DFT results

| formula | symmetry | case | functional | remark | result |
|---|---|---|---|---|---|
| single Mo atom on unsupported pristine single-layer graphene at 4% equibiaxial tensile strain | - | - | HSE06+rVV10 on r2SCAN+rVV10 geometries | the same calculation in r2SCAN+rVV10 missed its lab check | E_sheet + E_free atom − E_sheet+atom at the most stable site 0.43 eV; saddle-point energy for permeation relative to the free atom 4.78 eV |
| W single atom on pristine 1T-phase HfS2 monolayer, free-standing | - | - | rev-vdW-DF2 on r2SCAN+rVV10 geometries | the same calculation in r2SCAN+rVV10 missed its lab check; may not be converged | E_sheet + E_free atom − E_sheet+atom at the most stable site 5.17 eV; saddle-point energy for permeation relative to the free atom -2.94 eV |
| Cu | Fm-3m | Al-P pair (Al on Cu's site and P on Cu's site), 108-site supercell, 2.71 Å apart, on lattice sites 2.53 Å apart, sharing 4 host neighbours | RPBE on rescaled r2SCAN geometries | the same calculation in r2SCAN missed its lab check on indium's pairs in Cu and Ag | binding energy (positive for attraction) -0.065 eV |
| one In atom on free-standing monolayer GaSe with one Se vacancy in the upper face | - | - | rev-vdW-DF2 on r2SCAN+rVV10 geometries | the same calculation in r2SCAN+rVV10 missed its lab check | E_sheet + E_free atom − E_sheet+atom at the most stable site 1.87 eV; saddle-point energy for permeation relative to the free atom 0.31 eV; ΔE_min (ref. adatom on pristine sheet) -0.92 eV; transition-state energy for passing through the sheet, relative to an adatom on the pristine sheet 1.25 eV |
| W adatom on free-standing 1L 1H-MoSe2 with one V_Mo point defect | - | - | r2SCAN+rVV10 | this method missed its lab check | E_sheet + E_free atom − E_sheet+atom at the most stable site 14.09 eV; energy change on moving one W atom from the bulk to its most stable site -5.73 eV; ΔE_min (ref. adatom on pristine sheet) -12.50 eV |
| one Ir atom on free-standing monolayer 1H-WS2 with two neighbouring empty S columns | - | - | rev-vdW-DF2 on r2SCAN+rVV10 geometries | the same calculation in r2SCAN+rVV10 missed its lab check | E_sheet + E_free atom − E_sheet+atom at the most stable site 5.93 eV; saddle-point energy for permeation relative to the free atom -4.67 eV; ΔE_min (ref. adatom on pristine sheet) -2.85 eV; transition-state energy for passing through the sheet, relative to an adatom on the pristine sheet -1.58 eV |
| one Ca atom on free-standing graphene with a six-atom hole (one ring) | - | - | HSE06+rVV10 on r2SCAN+rVV10 geometries | the same calculation in r2SCAN+rVV10 missed its lab check | E_sheet + E_free atom − E_sheet+atom at the most stable site 6.49 eV; ΔE_min (ref. adatom on pristine sheet) -5.59 eV |
| Al (aluminium) | Fm-3m | W_Al-O_i pair, 108-site supercell, 5.23 Å apart, sharing no host neighbours, O beside 4 Al | PBEsol on rescaled r2SCAN geometries | not checked against measurements; takes r2SCAN's k-mesh correction, which is too large for this functional; may not be converged with the k-mesh | binding energy (positive for attraction) 0.069 eV |